Compound & Space group & Method & Result \\
\hline
Zr$_{6}$Ge$_{2}$N & P$\bar{3}$1m, no. 162 & DFT-HSE06 & calculated bandgap energy 0.00 eV \\
TiPd & P4/nmm & PET-MAD-S 1.6 (machine-learned potential) & B$_{0}$ 132 GPa \\